Computed values

Q: What does DFT-r2SCAN give for the N–N interstitial–interstitial complex in cubic Co (space group Fm$\bar{3}$m) (supercell: 108 sites, separation: 2.61 Å, shared host neighbors: 2, Co neighbors of each N: 6)?
A: The N site moment, m(N) is 0.03 μB.